Simulation summary

At the r²SCAN+rVV10 level, one Pd atom on free-standing pristine monolayer h-BN (at the transition state for passing through) shows a deformation energy, E_def, of the 2D sheet of 10.90 eV. According to r²SCAN+rVV10, Ag adatom on a free-standing 1T-SnS2 monolayer containing a single top-layer S vacancy (at the top of the penetration barrier) has a deformation energy, E_def, of the 2D sheet of 1.51 eV. At the r²SCAN+rVV10 level, one Sn atom on free-standing monolayer h-BN with a six-atom hole (one ring) whose 6 rim atoms each carry one H (at the transition state for passing through) shows a deformation energy, E_def, of the 2D sheet of 2.31 eV. According to r²SCAN+rVV10, single Co atom on freestanding 1H-MoSe2 monolayer with one Se vacancy in the top Se layer (at the top of the penetration barrier) has a deformation energy, E_def, of the 2D sheet of 4.31 eV. At the r²SCAN+rVV10 level, Ni/h-BN free-standing monolayer with a pentagon-heptagon grain boundary, tilt angle 21.8°, homoelemental N-N bonds (one Ni atom) (at the top of the penetration barrier) shows a deformation energy, E_def, of the 2D sheet of 6.55 eV. At the r²SCAN+rVV10 level, one K atom on free-standing monolayer 1T-TiS2 with two S vacancies, one in each face and as close as they can be (at the transition state for passing through) shows a deformation energy, E_def, of the 2D sheet of 2.01 eV. At the r²SCAN+rVV10 level, one Re atom on a perfect, vacancy-free 1T-HfS2 ML sheet (freestanding) (at the top of the penetration barrier) shows a deformation energy, E_def, of the 2D sheet of 4.96 eV. According to rev-vdW-DF2, one Cr atom on defect-free freestanding single-layer 1H-TaS2 (at the top of the penetration barrier) has a deformation energy, E_def, of the 2D sheet of 4.30 eV.